Computed values

Task: estimate the LDA result for substitutional Ta on the Ti site in TiNb2Mo5 (I4/mmm, No. 139) (1 in 4).
Answer: mean density of states in a window of roughly ±0.4 eV centred on EF 0.733 states/eV per atom

Q: What does WC give for Hf3AlC2 MAX phase?
A: The mean density of states in a window of roughly ±0.4 eV centred on EF is 0.257 states/eV per atom.

Task: estimate the rMS-RPBEl result for YbAg2Si2 (I4/mmm, No. 139).
Answer: mean density of states in a window of roughly ±0.4 eV centred on EF 0.289 states/eV per atom

Q: What does PBEsol give for a neutral C vacancy (next to 6 Ta) in HfTa2VC3 (R3m) (28-atom cell)?
A: The mean density of states in a window of roughly ±0.4 eV centred on EF is 0.545 states/eV per atom.

Task: estimate the PBEsol result for HfCo2B2 (I4/mmm, No. 139).
Answer: mean density of states in a window of roughly ±0.4 eV centred on EF 0.469 states/eV per atom

Q: What does r2SCAN give for a neutral Mn vacancy (site 1 of 3) in Mn5O8 (R-3m, No. 166) (26-atom cell)?
A: The mean density of states in a window of roughly ±0.4 eV centred on EF is 0.358 states/eV per atom, the electron spin polarization in an energy window around EF is 23.22 %, the total spin magnetic moment of the cell is 30.98 Bohr magnetons and the largest single-site spin moment (m_max) is 4.115 Bohr magnetons.

Task: estimate the TASK result for Ag3In4Sn (P3m1, No. 156) (remark: doubtful).
Answer: mean density of states in a window of roughly ±0.4 eV centred on EF 0.327 states/eV per atom

Q: What does r2SCAN give for a neutral Al vacancy (5-fold site) in Sr2ZnGa4Al3 (P-4m2, No. 115) (30-atom cell)?
A: The mean density of states in a window of roughly ±0.4 eV centred on EF is 0.307 states/eV per atom.

Q: What does LAK give for CsCl-type PdAl?
A: The mean density of states in a window of roughly ±0.4 eV centred on EF is 0.309 states/eV per atom.

Q: What does r2SCAN give for ZrMo2VS8 (Imm2, No. 44)?
A: The mean density of states in a window of roughly ±0.4 eV centred on EF is 0.185 states/eV per atom, the electron spin polarization in an energy window around EF is 61.17 % and the largest single-site spin moment (m_max) is 1.003 Bohr magnetons.

Q: What does PBEsol give for P substituting for C (site 1 of 2) in Ti2CN (P-1) (1 in 6)?
A: The mean density of states in a window of roughly ±0.4 eV centred on EF is 0.340 states/eV per atom.

Task: estimate the HSE06 result for YNpH4 (P4/mmm, No. 123) (remark: doubtful: the cells may be in different spin or electronic states, so their differences needn't come from the stated change).
Answer: mean density of states in a window of roughly ±0.4 eV centred on EF 0.242 states/eV per atom, electron spin polarization in an energy window around EF 16.39 %, largest single-site spin moment (m_max) 2.932 Bohr magnetons and excess enthalpy over a mechanical mixture of Fm-3m NpH2 and Fm-3m YH2 -15.14 meV atom⁻¹

Task: estimate the PBEsol result for B2 NiMn.
Answer: mean density of states in a window of roughly ±0.4 eV centred on EF 0.803 states/eV per atom, electron spin polarization in an energy window around EF -40.89 % and largest single-site spin moment (m_max) 3.425 Bohr magnetons

Q: What does HSE06 give for a neutral Al vacancy in La2AlSi (Pmc2_1, No. 26) (32-atom cell)?
A: The mean density of states in a window of roughly ±0.4 eV centred on EF is 0.751 states/eV per atom.

Q: What does PBEsol give for NbCo2Ni (R-3m)?
A: The mean density of states in a window of roughly ±0.4 eV centred on EF is 0.825 states/eV per atom, the electron spin polarization in an energy window around EF is -11.12 %, the arithmetic mean of the Voigt and Reuss shear moduli is 121.2 GPa, the E_Hill is 312.2 GPa, the C11 is 417.8 GPa and the C12 is 168.9 GPa.

Task: estimate the r²SCAN+rVV10 result for La2Ir4ZnGe3 (P-4m2).
Answer: mean density of states in a window of roughly ±0.4 eV centred on EF 0.510 states/eV per atom

Q: What does r²SCAN+D3(BJ) give for substitutional Zn on the Cu site (site 2 of 2) in BaSr3Cu2 (C2/m, No. 12) (1 in 12)?
A: The mean density of states in a window of roughly ±0.4 eV centred on EF is 0.878 states/eV per atom.

Q: What does r²SCAN+rVV10 give for substitutional Al on the Mg site in MgNbGa2 (P4/mmm, No. 123) (1 in 8)?
A: The mean density of states in a window of roughly ±0.4 eV centred on EF is 0.482 states/eV per atom.

Q: What does WC give for neutral Li at an interstitial site in V2SnO6 (P-31m, No. 162) (27-atom cell)?
A: The mean density of states in a window of roughly ±0.4 eV centred on EF is 0.412 states/eV per atom, the electron spin polarization in an energy window around EF is 84.49 %, the total spin magnetic moment of the cell is 6.876 Bohr magnetons and the largest single-site spin moment (m_max) is 0.831 Bohr magnetons.

Task: estimate the HSE06 result for In substituting for Ge in LuCo2Ge2 (I4/mmm) (1 in 10).
Answer: mean density of states in a window of roughly ±0.4 eV centred on EF 0.255 states/eV per atom

Q: What does LDA give for a neutral N interstitial in TiWAl6 (C2/m) (24-atom cell)?
A: The mean density of states in a window of roughly ±0.4 eV centred on EF is 0.359 states/eV per atom.

Task: estimate the rev-vdW-DF2 result for Pt substituting for Ni in Mg2Ni3B (R-3m) (1 in 12).
Answer: mean density of states in a window of roughly ±0.4 eV centred on EF 0.459 states/eV per atom

Q: What does r²SCAN+SOC give for In12GaSn3 (P4/mmm, No. 123) (remark: doubtful)?
A: The mean density of states in a window of roughly ±0.4 eV centred on EF is 0.484 states/eV per atom.

Q: What does WC give for substitutional Pd on the Ag site in Ba3SrAg (Pm-3m, No. 221) (14.3% Pd)?
A: The mean density of states in a window of roughly ±0.4 eV centred on EF is 0.782 states/eV per atom.